When hafnium carbodiimide (#60) (T = 300 K) is calculated with r2SCAN, the lattice thermal conductivity κL of an individual 100 nm crystallite along the a axis is 3.0 W m-1 K-1, the lattice contribution to the thermal conductivity along b within one grain of size 100 nm is 1.5 W m-1 K-1 and the lattice thermal conductivity along the c axis within a single 100 nm grain is 1.7 W m-1 K-1.
When platinum(IV) sulfate (#12) (T = 600 K) is calculated with r2SCAN+rVV10, the lattice thermal conductivity κL of an individual 100 nm crystallite along the a axis is 1.1 W m-1 K-1, the lattice contribution to the thermal conductivity along b within one grain of size 100 nm is 0.39 W m-1 K-1 and the lattice thermal conductivity along the c axis within a single 100 nm grain is 6.8 W m-1 K-1.
We ran r2SCAN+rVV10 on Cs2UO2Cl4 (C2/m) (at 300 K) and found that its lattice contribution to the thermal conductivity along b within one grain of size 100 nm is 0.51 W m-1 K-1 and its lattice thermal conductivity along the c axis within a single 100 nm grain is 0.49 W m-1 K-1.
We ran r2SCAN+U on BaNi(SO4)2 (#12) (T = 300 K) and found that its lattice thermal conductivity κL of an individual 100 nm crystallite along the a axis is 1.4 W m-1 K-1, its lattice contribution to the thermal conductivity along b within one grain of size 100 nm is 2.2 W m-1 K-1 and its lattice thermal conductivity along the c axis within a single 100 nm grain is 1.1 W m-1 K-1.
When SnO(SO4) (#15) (T = 300 K) is calculated with r2SCAN, the lattice thermal conductivity κL of an individual 100 nm crystallite along the a axis is 2.5 W m-1 K-1, the lattice contribution to the thermal conductivity along b within one grain of size 100 nm is 1.7 W m-1 K-1 and the lattice thermal conductivity along the c axis within a single 100 nm grain is 3.6 W m-1 K-1.
We ran r2SCAN on α-bismuth triborate (#5) (T = 300 K) and found that its lattice thermal conductivity κL of an individual 100 nm crystallite along the a axis is 6.9 W m-1 K-1, its lattice contribution to the thermal conductivity along b within one grain of size 100 nm is 3.0 W m-1 K-1 and its lattice thermal conductivity along the c axis within a single 100 nm grain is 2.7 W m-1 K-1.
When AgAlSi3O8 (#2) (T = 300 K) is calculated with r2SCAN, the lattice thermal conductivity κL of an individual 100 nm crystallite along the a axis is 1.9 W m-1 K-1.
We ran r2SCAN on Rb6Si2O7 (#14) (T = 300 K) and found that its lattice thermal conductivity κL of an individual 100 nm crystallite along the a axis is 0.69 W m-1 K-1.
We ran r2SCAN on AgPd(SO4)2 (C2/m) (at 300 K) and found that its lattice thermal conductivity κL of an individual 100 nm crystallite along the a axis is 1.1 W m-1 K-1 and its lattice contribution to the thermal conductivity along b within one grain of size 100 nm is 2.7 W m-1 K-1.
When K2CaSi2O5(CO3) (P6322) (at 300 K) is calculated with r2SCAN, the lattice thermal conductivity κL of an individual 100 nm crystallite along the a axis is 2.7 W m-1 K-1, the lattice contribution to the thermal conductivity along b within one grain of size 100 nm is 2.7 W m-1 K-1 and the lattice thermal conductivity along the c axis within a single 100 nm grain is 1.3 W m-1 K-1.
When MgCoP4O12 (#15) (T = 600 K) is calculated with r2SCAN+U, the lattice contribution to the thermal conductivity along b within one grain of size 100 nm is 1.7 W m-1 K-1.
When copper(II) hydrogen selenite (#14) (T = 300 K) is calculated with r2SCAN+rVV10, the lattice contribution to the thermal conductivity along b within one grain of size 100 nm is 2.5 W m-1 K-1.